{"formula": "low-density amorphous structure of InGaZnO4 at 4.75 grams per cubic centimetre", "case": "Zn atom (bonded to 4 O; 3.79 Å from the defect) at an O vacancy holding one H (charge -1; as H on metal; the missing O was bonded to 2 In and 1 Ga; nearest metals Ga at 1.9 Å, In at 2.0 Å, In at 2.2 Å, Zn at 3.3 Å and Zn at 3.4 Å)", "xc": "HSE06 on r2SCAN geometries", "remark": "such values missed their lab check; a learned potential made the glass; the structure isn't a minimum in HSE06; metals trap two of the electrons, and in HSE06 such forms are almost never as stable as charge +1", "quadrupole coupling C_Q of ⁶⁷Zn [MHz]": -28.6}